Computed values

* Bi7GaGe8Te20 in P3m1: r2SCAN+D4 heat of formation -0.14 eV/atom
* AlInO4Zn in Imma: HSE calculated minimum direct energy gap 3.87 eV
* CdK2Te2 in Ibam, neutral missing tellurium atom (VTe), Te-rich limit: r2SCAN+rVV10 defect formation enthalpy ΔH_f 2.61 eV
* Ti5Bi4 in I4/m: r²SCAN mass per unit volume 8.28 g cm⁻³, formation energy with respect to competing phases -22 meV per atom, cohesive energy E_c 3.88 eV/atom, DOS at E_F 0.54 per eV per atom